Calculated properties

rhombohedral HfZrC2 (space group R-3m), N on the C site (NC), 1 in every 14 substituted by GGA-PBEsol -> lattice constant a 3.274 Å, lattice constant c 16.05 Å, mean distance from the doped site to its 6 nearest neighbours 2.317 Å, change in volume per atom -0.442 %